Calculated properties

Formula, Space group, System, Theory, Remark, Result
hydroxylated (0001) slab of wurtzite ZnO (bridging OH: 5.6 nm⁻²), -, "surface Zn atom (bonded to 3 O, and to N of the adsorbate; 1.2 Å below the adsorbate-free surface's top heavy atom) beside the adsorbed product of the step O-H* + SnMe(NMe2)3 → O-SnMe(NMe2)2* + HNMe2, adsorption density 0.92 nm⁻²", PBEsol ΔSCF on r2SCAN+rVV10 geometries, "its lab check passed, but had no case like this; the slab has an unscreened polarization field; the slab's own field lowers the top's lines by roughly 0.2 eV against the substrate's; its calibration, in a metal, may not carry over; the product may have lower forms", "Zn 2p3/2 BE (vs. E_vac of the adsorbate-free surface, one-point calibration to experiment) 1024.10 eV"
pre-reactive complex for gas-phase ligand exchange between YCl₃ and SiH₂I₂ to form YCl₂I and SiH₂ClI, -, S = 0, PW6B95-D3(BJ)//ωB97X-D3(BJ), not checked against measurements, relative enthalpy ΔH at 298 K (isolated reactants taken as zero) -74.9 kJ mol⁻¹
silicon carbide, "F4̄3m, no. 216", "Sc_Si substitutional defect at a 90° Shockley partial with C core, Burgers vector 1/6⟨112⟩, line along ⟨110⟩, glide plane (111), core structure: glide set, with the double-period reconstruction, one defect per 12.3 Å of line", DFT (r2SCAN), this method missed its lab check in Si, "defect–dislocation binding energy at E_F = E_V + 0.52 eV, positive for attraction 1.83 eV; defect–dislocation binding energy at E_F = E_V + 1.72 eV, positive for attraction 1.44 eV"
reaction Rh(hfac)(CO)2(g) + 3 O3(g) + 9/2 H2(g) → Rh(s) + CF3CHO(g) + CO2(g) + 3 CO(g) + 3 O2(g) + CH4(g) + H2O(g) + 3 HF(g), -, hfac: hexafluoroacetylacetonate, ωB97M(2) with measured sublimation enthalpies, the same calculation in ωB97M-V missed its lab check, 298 K reaction enthalpy -13.17 eV
the reaction Mo(C6H6)2* → Mo(cyclo[CCHCHCHCHCH])(C6H6)* + H* on Mo(321) precovered with 10.8 O per nm², -, 1.67 nm² cell, rev-vdW-DF2, "this method missed its lab check on clean surfaces' barriers; includes a transfer of charge that depends on the cell, and is probably overstated; an adsorbed state may be short-lived; it may split as it lands", forward activation barrier from the adsorbed reactant 0.74 eV
"a single Al adatom on Si(100)-(2×1), with one OH and one H on each dimer, and every OH on the same side of the row", -, -, rev-vdW-DF2, "the same calculation in r2SCAN+rVV10 missed its lab check on barriers; the adatom is only metastable, as it can react with the surface", minimum activation energy for surface diffusion by hopping 0.560 eV; hopping diffusion barrier along the second easiest direction 0.799 eV
"Mg+Mo co-substituted AlN in the zinc blende structure (cation site fractions: Mg 37.5%, Mo 12.5%)", -, "fully relaxed Al₂₄Mg₁₈Mo₆N₄₈ supercell, one special quasi-random structure", r2SCAN+rVV10, -, average Bader charge of Al 2.48 e; average Bader charge of Mg 1.69 e; average Bader charge of Mo 2.22 e; average Bader charge of N -2.15 e
cobalt aluminide, "Pm3̄m, no. 221", "carbon atoms inserted at random interstitial positions, 11.8 for every 100 sites of the host lattice, starting from ferromagnetic order", DFT (PBEsol), "a cell changed shape, which a film might not allow; not fully relaxed", typical nearest-neighbour C–C separation 3.28 Å; typical distance d(C–Al) to the closest Al atom 2.07 Å; typical distance d(C–Co) to the closest Co atom 1.73 Å; typical nearest-neighbour Al–Al separation 2.77 Å; typical distance d(Al–Co) to the closest Co atom 2.41 Å; typical nearest-neighbour Co–Co separation 2.71 Å
"aqueous conversion of [Sc(C2H5O7P2)(H2O)4] (pentagonal bipyramidal, singlet, ligand bound by 3 phosphoryl O, protonated at alcohol O and phosphoryl O) to [Sc(C2H6O7P2)(OH)(H2O)3] (octahedral, singlet, ligand bound by 2 phosphoryl O, protonated at alcohol O and phosphoryl O ×2)", -, "balanced by liquid water; ligand, in any protonation state: 1-hydroxyethane-1,1-diphosphonate", LC-ωPBE-D3(BJ)/SMD//B3LYP-D4 with no outer waters, not checked against measurements, ΔG° at 25 °C 5.1 kJ mol⁻¹
amorphous oxide of Ga and Zn in the atomic ratio 1:5, -, "O atom (bonded to 4 Zn; 3.43 Å from the defect) at an O vacancy holding two H (charge +2; as one H on metal and a hydroxyl; the missing O was bonded to 2 Ga and 1 Zn; nearest metals Ga at 1.7 Å, Zn at 2.0 Å, Ga at 2.9 Å, Zn at 3.0 Å and Ga at 3.3 Å)", DFT (r2SCAN), such values missed their lab check; a learned potential made the glass, nuclear quadrupole coupling constant C_Q of ¹⁷O 1.97 MHz; electric field gradient asymmetry parameter 0.71
clean Ru(0001), -, "band of the symmetric Ru-N stretch of N bonded to two C and two Ru (mixed with the motion of the slab's own bonds; one mode per cell) at the reacting site after the step SiMe3* → SiMe2* + Me* (earlier: SiMe3(NMe2) dissociates at its bond to NMe2), supercell cross-section 1.0 nm²", r2SCAN+rVV10, not checked against measurements; the product may have lower forms, infrared intensity per cell for polarization perpendicular to the surface 1.0 km/mol
rutile TiO2, P42/mnm, "Co on Ti's site, charge 0, spin 1/2, about C1 symmetry, nucleus: Ti with 6 O at 1.88 to 2.01 Å, 3.5 Å from the atom with the most spin", DD-PBE0 on HSE06 geometries, "not checked against measurements; a lower, rearranged state exists", C_Q(⁴⁷Ti) -21.6 MHz
interstitial C near the interface of SiO2 on 4H-SiC(11-20), -, "0.7 Å into the amorphous SiO2 from interface 2, bonded to 1 C + 1 O at charge +2, bonded to 1 O + 2 Si at charge -2", hybrid DFT (HSE06), one site in one model; includes a wider rearrangement of the stack; this method missed its lab check; includes rebonding, vertical charge transition level (charge -1 to 0) above the valence-band maximum of 4H-SiC 1.91 eV; Franck-Condon relaxation energy in charge state 0 after the vertical transition from -1 1.20 eV; ΔQ (0/-1) 6.4 amu^½ Å
thermal ALD of Ir on Ir(111) using Ir(CH₂CHCH₂)(CO)₃ and (CH₃)₃CNH₂, -, "doses: 10 Pa for 2 s then 100 Pa for 10 s, with 5 s purges", a mean-field microkinetic model on rev-vdW-DF2 (worse than guessing on published processes), "this model missed its lab check; the model has no sink for the precursor's carbon, so any that stays limits growth; by-products leave only because the model's crowding weakens their binding; unlimited, CVD-like growth from an endless supply of gas, with solid C favoured", net growth per cycle (GPC) of Ir at 100 °C 2.6 atoms/nm²; net growth per cycle (GPC) of Ir at 300 °C 11 atoms/nm²; net growth per cycle (GPC) of Ir at 400 °C 100 atoms/nm²
amorphous oxide of In and Zn in the atomic ratio 1:5, -, "O atom (bonded to 4 Zn; 2.83 Å from the defect) at an O vacancy with one H 4.0 Å away (charge -1; as H on metal; the missing O was bonded to 4 Zn; the metals nearest to the vacant site are In at 1.9 Å, Zn at 2.0 Å, Zn at 2.0 Å, Zn at 2.0 Å and In at 3.2 Å)", LAK on r2SCAN geometries, "such values missed their lab check; a learned potential made the glass; it may ionize in a larger cell; metals trap two of the electrons, and in HSE06 such forms are almost never as stable as charge +1", nuclear quadrupole coupling constant C_Q of ¹⁷O 2.24 MHz
amorphous In-Ga-Zn-O (In:Ga:Zn = 3:2:1), -, "Ga atom (bonded to 5 O; 3.97 Å from the defect) at an O vacancy (charge 0; the missing O was bonded to 3 In and 1 Ga; nearest metals Ga at 1.6 Å, In at 2.0 Å, In at 2.6 Å, In at 2.6 Å and In at 3.6 Å)", DFT (r2SCAN), not checked against measurements; a learned potential made the glass; with the core hole its sign may differ, initial-state contribution to the Ga 1s binding energy shift from the average over Ga atoms in the defect-free film -0.16 eV; initial-state Ga 1s core-level shift (CLS) from the same atom's binding energy in the pristine structure -0.02 eV
single Pt adatom on 2 ML pseudomorphic Ag/Pt(111), -, -, transition-state theory on r2SCAN+rVV10 with PBEsol's prefactor, "not checked against measurements; the program warned about an electronic state; the slab's magnetism may be an artefact; the added element's arrangement is assumed; only a scale, as the barrier is under 3 kT", per-path rate constant for hopping in the lowest-barrier direction at 25 °C 2.1e+11 s⁻¹; per-path rate constant for hopping in the lowest-barrier direction at 100 °C 3.2e+11 s⁻¹; per-path rate constant for hopping in the lowest-barrier direction at 250 °C 5.3e+11 s⁻¹; per-path rate constant for hopping in the lowest-barrier direction at 400 °C 6.9e+11 s⁻¹
splitting of adsorbed SiHF₃ into adsorbed SiHF₂ and one fluorine adatom on the silicon-terminated (210) face of HfSi (axis lengths b < c < a), -, -, harmonic transition-state theory on RPBE//rev-vdW-DF2, -, "log10 of the forward rate constant in s⁻¹ at 200 °C 9.5; log10 of the forward rate constant in s⁻¹ at 300 °C 10.1; log10 of the forward rate constant in s⁻¹ at 400 °C 10.5; log10 k_b (s⁻¹ per site, unit coverages) at 300 °C 7.4; log10 of the reactive sticking coefficient at 300 °C -4.2"
zinc blende GaN with Zn on 25% of the cation sites and Ge on 25% of the cation sites, -, "stress-free, one quasi-random Ga24Zn12Ge12N48 cell", r2SCAN+rVV10, not checked against measurements, a-axis length 4.496 Å
"Ge(100)-(2×1) saturated with coadsorbed OH and H (one of each per dimer, OH in a same-side arrangement along the row)", -, "etch step (*Ge)2(*GeH)Ge(OH) + HF(g) + HF(g) → (*Ge)2GeF(OH) + *GeH2 + HF(g) (HF breaking the Ge-Ge dimer bond, with a second HF as the proton's relay), at the Ge initially bonded to O at 1.80 Å and to Ge at 2.44, 2.45 and 2.51 Å, breaking its 2.51 Å bond, 1.28 nm² cell", r2SCAN+rVV10, -, zero-point contribution to the pre-reaction co-adsorption energy of the two molecules 0.18 eV; zero-point energy correction to the reaction energy from separated reactants to separated products 0.00 eV
"hydroxylated α-cristobalite SiO₂(101) (single silanols, 4.9 OH/nm²)", -, "N atom (in C4H13N2O3Si; bonded to 2 C and Si; accepting an H bond from O) of the adsorbed product of the step O-SiH(NMe2)2* + O3 → O-Si(NMe2)2(OOOH)* (earlier: SiH(NMe2)3 binds at O-H and loses NMe2 as HNMe2), adsorption density 0.61 nm⁻²", HSE06 ΔSCF on r2SCAN+rVV10 geometries, "its lab check passed, but had no case like this; the product may have lower forms", "N 1s BE (vs. E_vac of the adsorbate-free surface, one-point calibration to experiment) 404.67 eV"
glassy Hf₂Si₂O₅N₂, -, "one triplet O2 molecule, energetically preferred site in one glass model, centered 2.35 Å from the nearest atom of the unperturbed network, closest approach O–Hf at 2.07 Å", PBE0-D3(BJ) on r2SCAN+rVV10 geometries, "not checked against measurements; a learned potential made the glass; the search can miss sites where the gas takes an electron or reacts; the gas is partly an ion, which semilocal DFT favours; some of the gas's spin passes to the glass", energy of solution from the gas phase (negative if energetically favourable) 0.60 eV
monoclinic gallium(III) oxide, -, "(V(Ga)–S(O)) defect complex, CN(Ga site) = 4 O at 1.84 Å on average, CN(O site) = 3 Ga at 1.87 Å on average, total moment 0 μ_B in the +1 charge state and 1 μ_B in the 0 charge state", DFT (r2SCAN), one charge is never the lowest (negative U); the same atoms are lower as another defect; it has rearranged away from the named sites; the host also self-traps holes; such energies were too low in their lab check, "E_em^vert (h⁺ capture, initial q = 0) 0.46 eV"
Si-doped Σ5 (001) twist grain boundary in bcc W, -, "replacing W at the most open boundary site, coverage of one solute atom per 1.00 nm²", DFT (r2SCAN), this method missed its lab check, energy change on moving the solute from a substitutional site in bulk W to the segregation site -0.50 eV